{"compound": "Cr3Si-type PtTi3", "system": "Ir-for-Pt substitution, x_Ir = 12.5%", "method": "r2SCAN", "length of lattice vector a [angstrom]": 5.019, "⟨dNN⟩ (dopant site, 12-fold coordination) [angstrom]": 2.788, "relative change in mean atomic volume [%]": -0.183}